Crystal, Space group, System, Theory, Remark, Result
TiRuAl2, F-43m, -, PBEsol, -, K0 172 GPa
CaMgAg, I4mm, -, r2SCAN, -, enthalpy of formation -0.2 eV per atom
RbLi2Sb, Fm-3m, -, PBEsol, -, calculated bandgap 1.1 eV
CsNaLiTaS4, I-4, at 1 GPa, MACE-MPA-0 (machine-learned potential), -, volume 28 Å3/atom
TaNb5, Cmmm, on the lattice of TaMo5, r2SCAN, without LO-TO splitting, highest phonon wavenumber at q = 0 (without LO–TO splitting) 241 cm^-1
Rh2CuSn, P4/mmm, -, PET-OMat-S (machine-learned potential), -, "elastic stiffness constant C44 98.16 GPa; ν (Hill average) 0.369; longitudinal acoustic velocity (polycrystalline average) 4.685 km/s; speed of sound (shear waves, polycrystal) 2.137 km/s; ΘD (elastic) 290.4 K"
CsRbTe, F-43m, -, LMBJ, -, electron band mass 0.42 m₀
Sb3Al3N2As4, P3m1, -, revTPSS, doubtful: it includes the strain energy of another functional's geometry, enthalpy of formation 0.1 eV per atom
TlGeSbI6, P312, -, r2SCAN, -, average high-frequency dielectric constant 6.084; n∞ (orientational average) 2.466
RhNi2AgAl4, P4/mmm, -, HISS+SOC, -, calculated bandgap 0.0 eV
GaAl2As3, C222_1, -, PET-OMAD-S (machine-learned potential), -, enthalpy of formation -0.4 eV per atom
Ta2CrFe, Fm-3m, +1% biaxial strain in the (001) plane, r2SCAN, -, density of electronic states g(E) within roughly 0.2 eV on either side of the Fermi level 0.291 states/eV per atom; average Fermi velocity 4.031 10⁵ m/s; strain energy Es 4.781 meV atom⁻¹; average in-plane stress (σxx + σyy)/2 (tensile > 0) 5.243 GPa